DFT results

Compound, Space group, System, Theory, Remark, Result
ZnInGaO4, R3m, "Er on Ga's site, ordered model, neutral, 1e20 defects/cm³, 300 K, relaxation-time approximation", HSE06 (partly with r2SCAN force constants) + T-matrix and Boltzmann transport, "the same calculation in r2SCAN missed its lab check; the real, disordered material conducts heat much less well", phonon frequency at 50% cumulative lattice thermal conductivity 1.5 THz; phonon mean free path at 50% cumulative thermal conductivity 230 nm
P42/nmc tetragonal Hf0.5Zr0.5O2 containing 6.25% cerium on the metal sites, -, "clamped to the polar phase's (001) plane at -3% biaxial strain, in its own lowest orientation, one quasi-random Hf15Zr15Ce2O64 cell", DFT (LDA), not checked against measurements, pseudocubic short-axis length 4.874 Å; bpc (apc ≤ bpc ≤ cpc) 5.058 Å; longest pseudocubic axis 5.168 Å
RuO2(110)-supported Mo_2 cluster (bare support), -, lowest heaped or upright form, DFT-PBEsol, the slab's magnetism may be an artefact, shortest Mo-Mo distance in the cluster 2.08 Å; shortest bond length to surface O 1.94 Å; net Bader charge of the cluster 1.20 e; net Hirshfeld spin moment of the cluster 2.5 Bohr magnetons; energy to detach the cluster from the support with its shape held frozen (positive if bound) 3.56 eV
hydrolytic Si–N scission by the acid H3O⁺(aq) in a Si(NH2)2(OH)-NH2 cluster representing silicon nitride, -, "3 further explicit waters, etchant at 1 mol/L, an alternative to the lowest path found, associative path", PBE0-D3(BJ)/SMD//B3LYP-D4, this method missed its lab check; a structure keeps a stray imaginary mode; ωB97M-V's Si-N barriers are far below those from measured etch rates, activation free energy at 25 °C (largest rise from the reactants or any earlier minimum) 33.8 kJ mol⁻¹
amorphous InGaO_x (In/Ga = 1/1), -, "In atom (bonded to 5 O; 2.71 Å from the defect) at interstitial H (charge -1; as a hydroxyl; nearest metals Ga at 2.3 Å, In at 2.5 Å, In at 2.7 Å, In at 2.7 Å and In at 2.9 Å)", HSE06 on r2SCAN geometries, "such values missed their lab check, which had only other elements; a learned potential made the glass; metals trap two of the electrons, and in HSE06 such forms are almost never as stable as charge +1", C_Q(¹¹⁵In) -205 MHz
isolated As⁰–Tl⁰ atom pair, -, "lowest electronic state found, spin-unrestricted", scalar-relativistic r2SCAN, -, number of unpaired electrons (nα − nβ) at r = 1.5 Å 0.00; number of unpaired electrons (nα − nβ) at r = 1.6 Å 0.00; number of unpaired electrons (nα − nβ) at r = 1.8 Å 0.00; number of unpaired electrons (nα − nβ) at r = 2 Å 0.00; number of unpaired electrons (nα − nβ) at r = 2.2 Å 2; number of unpaired electrons (nα − nβ) at r = 2.4 Å 2
isolated Na⁰–Cd⁰ atom pair, -, "lowest electronic state found, relative to the separate atoms", scalar-relativistic CCSD(T), not checked against measurements, interatomic potential energy U(r) at r = 1.1 Å 62.22 eV; interatomic potential energy U(r) at r = 1.2 Å 40.33 eV; interatomic potential energy U(r) at r = 1.3 Å 26.67 eV; interatomic potential energy U(r) at r = 1.4 Å 18.08 eV; interatomic potential energy U(r) at r = 1.5 Å 12.50 eV; interatomic potential energy U(r) at r = 1.6 Å 8.836 eV
CO⁺ + FeCl2(CO) + 2e⁻ fragmentation channel of gas-phase FeCl2(CO)2 under electron impact, -, -, PBE0-D3(BJ)//ωB97X-D3(BJ), not checked against measurements, thermochemical threshold at 0 K 14.58 eV
"Ru (0001), bare", -, "reaction HfCp2Cl2 → Hf(C5H5)2Cl* + Cl* (HfCp2Cl2 = dichlorobis(cyclopentadienyl)hafnium) at a full inhibitor layer of acetic acid (bound by AcOH → C2H3O2* + ½ H2; 7.6 per nm²), less one molecule per cell,, 1.57 nm² cell, gas at 10 Pa", transition-state theory on optB88-vdW//r2SCAN+rVV10, "not checked against measurements; a product has no bond to the surface, and might desorb; an unconfirmed saddle; with estimated vibrations", log10(k_−1/s⁻¹) for the reverse step at 250 °C -0.5
surface reaction between N(CH3)2* and HCOOH* giving HN(CH3)2* and HCOO* on molybdenum (321), -, -, harmonic transition-state theory on RPBE//rev-vdW-DF2, -, "log10 of the forward rate constant in site⁻¹ s⁻¹ at 200 °C and unit coverages -4.4; log10 of the forward rate constant in site⁻¹ s⁻¹ at 300 °C and unit coverages -1.5; log10 of the forward rate constant in site⁻¹ s⁻¹ at 400 °C and unit coverages 0.5; 300 °C reverse rate constant per site at unit coverages, log10(k/s⁻¹) -5.1"
the gas-phase dissociative electron attachment e⁻ + CBr3 → CBr2 + Br⁻, -, -, B2GP-PLYP-D3(BJ)//ωB97X-D3(BJ), not checked against measurements, thermochemical threshold at 0 K -0.87 eV
an isolated pair of neutral Li and Kr atoms, -, "lowest electronic state found, relative to the separate atoms", scalar-relativistic MP2, not checked against measurements, interatomic potential energy U(r) at r = 0.35 Å 677.6 eV; interatomic potential energy U(r) at r = 0.4 Å 501.1 eV; interatomic potential energy U(r) at r = 0.45 Å 373.7 eV; interatomic potential energy U(r) at r = 0.5 Å 280.8 eV; interatomic potential energy U(r) at r = 0.6 Å 165.3 eV; interatomic potential energy U(r) at r = 0.7 Å 104.1 eV
one Pd atom on free-standing monolayer h-BN with a Stone-Wales defect, -, at the transition state for passing through, r2SCAN+rVV10, the atom heals the defect, height above the mid-plane of the sheet -2.14 Å; Bader charge of Pd 0.05 e; local magnetic moment on the Pd atom from Hirshfeld partitioning 0.00 Bohr magnetons; M_tot 0 Bohr magnetons; minimum Pd–N distance 2.11 Å; minimum Pd–B distance 2.45 Å
gaseous RhBr, -, name: rhodium monobromide, ωB97M-V//ωB97X-D3(BJ), -, energy change of the cation on relaxation from the neutral geometry -0.03 eV; E(anion//anion) − E(anion//neutral) 0.00 eV
wurtzite GaN, -, "B–vacancy complex (B_Ga–V_Ga), charge 0, spin 3/2, about C1 symmetry, nucleus: N with 1 B at 1.60 Å and 2 Ga at 1.99 to 2.00 Å, with the most spin", r2SCAN on HSE06 geometries, -, ¹⁴N quadrupole coupling constant e²qQ/h 3.39 MHz; Voronoi spin population of the atom 0.803 electrons
reaction iPr-dad* → CH3CH(CH3)NCHCNCH(CH3)CH3* + H* on Si-terminated CoSi2(111), -, "iPr-dad: 1,4-diisopropyl-1,4-diazabutadiene", harmonic transition-state theory on rev-vdW-DF2, "this method missed its lab check on barriers; the barrier may be too low, as DFT didn't follow the whole path", "log10 kf(200 °C) in s⁻¹ 9.5; log10 kf(300 °C) in s⁻¹ 10.3; log10 kf(400 °C) in s⁻¹ 10.9; 300 °C reverse rate constant per site at unit coverages, log10(k/s⁻¹) 7.0; log10 of the fraction of gas-phase collisions with the surface that lead to reaction at 300 °C 0.0"